DFT results

GaTaO4 [Cmmm] by DFT-r2SCAN -> formation energy -2.68 eV/atom
trigonal Ba₂O₆Os [#164] by RPA@r²SCAN -> formation energy -2.08 eV/atom
tetragonal Nb₂Zn [#140] by DFT-HSE06 (remark: doubtful: it includes the strain energy of another functional's geometry) -> formation energy 0.05 eV/atom
orthorhombic Cu₅Mn [#65] by MACE-MPA-0 (machine-learned potential) -> formation energy 0.05 eV/atom
CaO2 [Cmcm] by DFT (LDA) -> formation energy -2.33 eV/atom [experiment: CaO2 (I4/mmm): formation enthalpy -157.5 kcal/mol]
SnCSi6 [Pmm2] by DFT-PBEsol -> formation energy 0.24 eV/atom
TiIr2Ga [P4/mmm] by DFT-PBEsol -> formation energy -0.69 eV/atom
cubic Mo₂TaTi [#216] by BEEF-vdW -> formation energy -0.06 eV/atom
monoclinic LuO₇ScTi₂ [#5] by AM05 -> formation energy -3.38 eV/atom
rhombohedral ordered Mg₀.₅Zn₀.₅Se [#166] by DFT-PBEsol -> formation energy -0.81 eV/atom
BaZnO2 [P3121] by optB86b-vdW -> formation energy -2.25 eV/atom
monoclinic AgSe₃SrY [#12] by PET-MAD-S 1.6 (machine-learned potential) -> formation energy -1.76 eV/atom